First-principles data

Task: estimate the r2SCAN meta-GGA result for a Re-for-Hf substitution (Re_Hf) in baddeleyite-type hafnium oxide (net spin 1 μB at charge +2 and 2 μB at charge +1) (remark: the host also self-traps holes; such energies were too low in their lab check).
Answer: vertical emission energy if radiative (hole capture at charge +1) 0.45 eV and vertical photoionization energy (hole release from charge +2) 2.20 eV

Task: estimate the r2SCAN meta-GGA result for a K-for-Ga substitution (K_Ga) in gallium nitride (net spin 1 μB at charge -1 and 0 μB at charge -2) (remark: such energies were too low in their lab check).
Answer: vertical emission energy if radiative (electron capture at charge -1) 0.67 eV, vertical photoionization energy (electron release from charge -2) 1.56 eV, vertical emission energy if radiative (hole capture at charge -2) 0.80 eV and vertical photoionization energy (hole release from charge -1) 1.70 eV

Task: estimate the HSE06 hybrid DFT result for interstitial Ca in diamond cubic Si (space group Fd-3m) (net spin 0 μB at charge +2 and 1 μB at charge +1) (remark: such energies were too low in their lab check).
Answer: vertical emission energy if radiative (electron capture at charge +2) 0.23 eV, vertical photoionization energy (electron release from charge +1) 0.27 eV, vertical emission energy if radiative (hole capture at charge +1) 0.87 eV and vertical photoionization energy (hole release from charge +2) 0.91 eV

Q: What does r2SCAN meta-GGA give for a N vacancy adjacent to a Ge-for-Si substitution (V_N–Ge_Si) in beta-silicon nitride (space group P63/m, no. 176) (on the N site with 3 Si neighbours at a mean 1.74 Å, net spin 0 μB at charge -1 and 1 μB at charge -2, in a metastable form at charge -1) (remark: such energies were too low in their lab check)?
A: The vertical emission energy if radiative (electron capture at charge -1) is 0.08 eV, the vertical photoionization energy (electron release from charge -2) is 2.00 eV, the vertical emission energy if radiative (hole capture at charge -2) is 2.99 eV and the vertical photoionization energy (hole release from charge -1) is 4.91 eV.